First-principles data

* orthorhombic NiSeO3 (Pnma, orthorhombic), (001) biaxial strain, ε_∥ = -4.5%, ε_⊥ = 0: hybrid DFT (HSE06) (remark: not the ground state) hole effective mass (harmonic mean over directions) 2.937 m_e, largest on-site spin moment 1.748 Bohr magnetons, strain energy per atom 37.10 meV/atom, average in-plane stress (tensile positive) -13.42 GPa; vs measured: unstrained NiSeO3 (perovskite, Pnma): ordered moment = 2.11 μB (for Ni, 2.3 K, neutron powder diffraction)
* Sr2Ca2Sb2S (I4/mmm), +2.25% shear strain between [001] and [110]: DFT (r2SCAN) hole effective mass (harmonic mean over directions) 0.397 m_e, strain energy per atom 1.042 meV/atom, shearing stress 0.445 GPa
* rhombohedral KLiNb2S6 (R3, rhombohedral): AK13 hole effective mass (harmonic mean over directions) 0.882 m_e
* monoclinic Ba2SnSe2S2 (P21/m, monoclinic): DFT (PBEsol) (remark: doubtful) hole effective mass (harmonic mean over directions) 0.387 m_e
* monoclinic HfSSe (C2/m, monoclinic): vdW-DF2 hole effective mass (harmonic mean over directions) 0.285 m_e
* tetragonal Ca3SnO5 (I4/mcm, tetragonal): MVS hole effective mass (harmonic mean over directions) 2.014 m_e
* BeGa2Te4 (I-4), +2% biaxial strain in the (001) plane: DFT (PBEsol) (remark: doubtful: the result may have an error that comes from the set-up or the analysis) hole effective mass (harmonic mean over directions) 0.304 m_e
* Hf2SnGeO8 (Cmmm): DFT (LDA) hole effective mass (harmonic mean over directions) 1.715 m_e